formula	symmetry	functional	result
Pb3AlF9·H2O	P-1	DFT (r2SCAN)	stiffness matrix element C24 3.7 GPa; stiffness matrix element C25 0.4 GPa; stiffness matrix element C26 0.7 GPa; stiffness matrix element C34 4.9 GPa; stiffness matrix element C35 -4.1 GPa; stiffness matrix element C36 -3.4 GPa
Mg2MnAsO6	P1	r²SCAN+U	stiffness matrix element C11 337 GPa; stiffness matrix element C12 135 GPa; stiffness matrix element C13 110 GPa; stiffness matrix element C22 304 GPa; stiffness matrix element C23 98.4 GPa; stiffness matrix element C33 298 GPa
ScRhIr2B	P4/mmm	DFT (r2SCAN)	stiffness matrix element C11 498 GPa; stiffness matrix element C12 131 GPa; stiffness matrix element C13 121 GPa; stiffness matrix element C33 444 GPa; stiffness matrix element C44 89.1 GPa; stiffness matrix element C66 107 GPa
C7H14AgF3O3S4Si	P21	r²SCAN+rVV10	stiffness matrix element C11 19.7 GPa; stiffness matrix element C12 8.5 GPa; stiffness matrix element C13 6.1 GPa; stiffness matrix element C22 21.5 GPa; stiffness matrix element C23 9.6 GPa; stiffness matrix element C33 14.8 GPa
Sc5As4Se	Immm	DFT (r2SCAN)	stiffness matrix element C44 51.2 GPa; stiffness matrix element C55 84.8 GPa; stiffness matrix element C66 51.5 GPa
BiAuOTe	P4/nmm	DFT (r2SCAN)	stiffness matrix element C11 139 GPa; stiffness matrix element C12 62.8 GPa; stiffness matrix element C13 52.8 GPa; stiffness matrix element C33 103 GPa; stiffness matrix element C44 27.7 GPa; stiffness matrix element C66 43.4 GPa
ZrCuSi	I4/mmm	DFT (r2SCAN)	stiffness matrix element C11 263 GPa; stiffness matrix element C12 112 GPa; stiffness matrix element C13 78.6 GPa; stiffness matrix element C33 300 GPa; stiffness matrix element C44 90.0 GPa; stiffness matrix element C66 140 GPa
CaRh4Zn8	I4/mmm	DFT (r2SCAN)	stiffness matrix element C11 217 GPa; stiffness matrix element C12 50.0 GPa; stiffness matrix element C13 79.1 GPa; stiffness matrix element C33 233 GPa; stiffness matrix element C44 56.1 GPa; stiffness matrix element C66 23.2 GPa
Ba5Si	C2/m	DFT (r2SCAN)	stiffness matrix element C11 19.2 GPa; stiffness matrix element C12 5.7 GPa; stiffness matrix element C13 4.3 GPa; stiffness matrix element C22 33.3 GPa; stiffness matrix element C23 5.4 GPa; stiffness matrix element C33 14.4 GPa
TiMnB	P-62m	DFT (r2SCAN)	stiffness matrix element C11 422 GPa; stiffness matrix element C12 85.7 GPa; stiffness matrix element C13 106 GPa; stiffness matrix element C33 317 GPa; stiffness matrix element C44 179 GPa
BaMnSe2	P21/c	r²SCAN+rVV10	stiffness matrix element C11 62.1 GPa; stiffness matrix element C12 38.6 GPa; stiffness matrix element C13 22.6 GPa; stiffness matrix element C22 87.0 GPa; stiffness matrix element C23 32.1 GPa; stiffness matrix element C33 53.4 GPa
CaY3Ti4O12	P1	r²SCAN+U	stiffness matrix element C44 94.7 GPa; stiffness matrix element C55 82.4 GPa; stiffness matrix element C66 91.8 GPa; stiffness matrix element C14 4.0 GPa; stiffness matrix element C15 7.6 GPa; stiffness matrix element C16 -2.6 GPa